According to GGA-PBEsol, HfSnK2Se4 in Cmmm (P2/m ordered phase, 62% dissimilar pairs) has an energy per atom referenced to the P2/m-ordered phase with 46% unlike pairs of 260.2 meV per atom.